## KNa4CuSb2 (R-3m, no. 166), Ge_Sb, on 1 of 8 sublattice sites
PBEsol+D3 results
remark: doubtful
total magnetic moment per cell: 0.247 Bohr magnetons
largest single-site spin moment (m_max): 0.095 Bohr magnetons

## Ga7FeSe8 (Cm), far pair
DFT (PBEsol) results
remark: doubtful: the moment doesn't fit the electron count, so bands are partly filled on this k-mesh
total magnetic moment per cell: 7.539 Bohr magnetons
largest single-site spin moment (m_max): 2.952 Bohr magnetons

## AlBNP (P-6m2, no. 187), Ti_Al, on 1 of 9 sublattice sites
PBE+D3(BJ) results
remark: doubtful: the moment doesn't fit the electron count, so bands are partly filled on this k-mesh
total magnetic moment per cell: 0.552 Bohr magnetons
largest single-site spin moment (m_max): 0.036 Bohr magnetons

## Cd3SSeTe (P3m1, no. 156), I_S (site 1 of 2), 25% I-doped
DFT (PBE) results
remark: doubtful
total magnetic moment per cell: 0.200 Bohr magnetons
largest single-site spin moment (m_max): 0.050 Bohr magnetons

## anhydrite (anhydrous calcium sulfate) (Cmcm, no. 63), neutral v_Ca, simulation box of 48 atoms
r2SCAN+rVV10 results
total magnetic moment per cell: 2 Bohr magnetons
largest single-site spin moment (m_max): 0.130 Bohr magnetons

## Rb3InS3 (C2/m, no. 12), neutral v_Rb (next to 6 S), simulation box of 28 atoms
DFT (PBEsol) results
total magnetic moment per cell: 0.982 Bohr magnetons
largest single-site spin moment (m_max): 0.093 Bohr magnetons

## indium monoarsenide (P3m1, no. 156), O_As, on 1 of 18 sublattice sites
HSE06 hybrid DFT results
remark: doubtful
total magnetic moment per cell: 1 Bohr magnetons

## vacancy-ordered double perovskite cesium hexaiodoplatinate(IV), Ga_Pt, on 1 of 4 sublattice sites
DFT-LDA results
remark: doubtful
total magnetic moment per cell: 0.499 Bohr magnetons
largest single-site spin moment (m_max): 0.029 Bohr magnetons

## spinel tricobalt tetraoxide, neutral v_Co (6-fold site), simulation box of 28 atoms
DFT (PBEsol) results
remark: doubtful
total magnetic moment per cell: 0.002 Bohr magnetons
largest single-site spin moment (m_max): 2.091 Bohr magnetons

## zinc-blende GaAs (F-43m), neutral As vacancy, 32-atom cell
DFT (PBEsol) results
remark: doubtful
total magnetic moment per cell: 0.316 Bohr magnetons
largest single-site spin moment (m_max): 0.022 Bohr magnetons

## ZnWO4 (F-43m), V substituting for W, 12.5% V
PBE+U results
total magnetic moment per cell: 1 Bohr magnetons
largest single-site spin moment (m_max): 0.265 Bohr magnetons

## w-boron nitride, neutral v_B, simulation box of 48 atoms
optB86b-vdW results
total magnetic moment per cell: 3 Bohr magnetons
largest single-site spin moment (m_max): 0.430 Bohr magnetons

## YScNb2O8 (P2, no. 3), neutral v_Nb (4-fold site), simulation box of 24 atoms
SCAN results
total magnetic moment per cell: 5 Bohr magnetons
largest single-site spin moment (m_max): 0.918 Bohr magnetons

## Al3As2Sb (P3m1, no. 156), neutral v_As (site 1 of 4), simulation box of 36 atoms
DFT (PBE) results
remark: doubtful
total magnetic moment per cell: 0.251 Bohr magnetons
largest single-site spin moment (m_max): 0.016 Bohr magnetons

## Mg2ZnO3 (P-3m1, no. 164), Cl_O (next to 3 Mg and 3 Zn), on 1 of 12 sublattice sites
DFT (PBE) results
remark: doubtful
total magnetic moment per cell: 0.091 Bohr magnetons
largest single-site spin moment (m_max): 0.011 Bohr magnetons

## R-phase bismuth iron oxide, neutral v_Fe, simulation box of 30 atoms
r2SCAN meta-GGA results
remark: doubtful: the moment doesn't fit the electron count, so bands are partly filled on this k-mesh
total magnetic moment per cell: 1.31 Bohr magnetons
largest single-site spin moment (m_max): 3.787 Bohr magnetons

## Ba2MnMoO6 (Fm-3m, no. 225), N_O, 16.7% N-doped
DFT-LDA results
total magnetic moment per cell: 3.944 Bohr magnetons
largest single-site spin moment (m_max): 3.582 Bohr magnetons

## MnBi2Te4, neutral Bi_Mn in a sheet, simulation box of 28 atoms
DFT (PBEsol) results
remark: doubtful: the moment doesn't fit the electron count, so bands are partly filled on this k-mesh
total magnetic moment per cell: 15.31 Bohr magnetons
largest single-site spin moment (m_max): 3.991 Bohr magnetons

## ordered CdS0.75Se0.25 (P3m1, no. 156), As_S (site 3 of 3), on 1 of 12 sublattice sites
DFT (PBEsol) results
remark: doubtful: the moment doesn't fit the electron count, so bands are partly filled on this k-mesh
total magnetic moment per cell: 0.557 Bohr magnetons
largest single-site spin moment (m_max): 0.127 Bohr magnetons

## InGa2PAs2 (P3m1, no. 156), Si_Ga (next to 1 As and 3 P), on 1 of 8 sublattice sites
PW91 results
remark: doubtful
total magnetic moment per cell: 0.305 Bohr magnetons
largest single-site spin moment (m_max): 0.032 Bohr magnetons

## ordered In0.25Ga0.25Al0.5N (Pmm2, no. 25), neutral v_Ga, simulation box of 32 atoms
PBE+D3 results
total magnetic moment per cell: 3 Bohr magnetons
largest single-site spin moment (m_max): 0.655 Bohr magnetons

## PbSnSTe (R3m, no. 160), neutral v_Te, simulation box of 28 atoms
mBJ results
remark: doubtful
total magnetic moment per cell: 0.251 Bohr magnetons
largest single-site spin moment (m_max): 0.019 Bohr magnetons

## tin monocarbide (P6_3mc, no. 186), neutral v_Sn (site 1 of 2), simulation box of 32 atoms
DFT (PBEsol) results
remark: doubtful
total magnetic moment per cell: 0.500 Bohr magnetons
largest single-site spin moment (m_max): 0.177 Bohr magnetons

## BeF2 (P6222), Cu substituting for Be, 1 in 9
DFT (PBEsol) results
total magnetic moment per cell: 1 Bohr magnetons
largest single-site spin moment (m_max): 0.716 Bohr magnetons

## Si3H, neutral Si vacancy (site 2 of 3) in a sheet, 32-atom cell
DFT (PBEsol) results
remark: doubtful
total magnetic moment per cell: 0.204 Bohr magnetons
largest single-site spin moment (m_max): 0.013 Bohr magnetons

## BaAuInAs2 (P3m1, no. 156), neutral v_Ba, simulation box of 30 atoms
DFT (PBEsol) results
remark: doubtful
total magnetic moment per cell: 0.153 Bohr magnetons
largest single-site spin moment (m_max): 0.014 Bohr magnetons

## Li2CdMn3O8 (R-3m, no. 166), Mg_Li, on 1 of 4 sublattice sites
LDA+U results
total magnetic moment per cell: 19 Bohr magnetons
largest single-site spin moment (m_max): 3.136 Bohr magnetons

## ScGa2AlO6 (R3, no. 146), N_O (site 2 of 2), 16.7% N-doped
DFT (PBEsol) results
total magnetic moment per cell: 1 Bohr magnetons
largest single-site spin moment (m_max): 0.499 Bohr magnetons

## FePtNi6 (Fm-3m, no. 225), Au_Pt, on 1 of 4 sublattice sites
DFT (PBEsol) results
remark: doubtful
total magnetic moment per cell: 26.31 Bohr magnetons

## tetragonal lead titanium oxide, Ga_Pb, 12.5% Ga-doped
DFT (PBEsol) results
total magnetic moment per cell: 1 Bohr magnetons

## ordered In0.75Al0.25P0.75As0.25 (Pm, no. 6), neutral v_In (site 1 of 3), simulation box of 32 atoms
DFT (PBE) results
remark: doubtful: the moment doesn't fit the electron count, so bands are partly filled on this k-mesh
total magnetic moment per cell: 1.323 Bohr magnetons
largest single-site spin moment (m_max): 0.222 Bohr magnetons

## ordered Ge0.4Si0.6O2 (C2, no. 5), In_Ge, on 1 of 4 sublattice sites
DFT (PBE) results
total magnetic moment per cell: 1 Bohr magnetons
largest single-site spin moment (m_max): 0.172 Bohr magnetons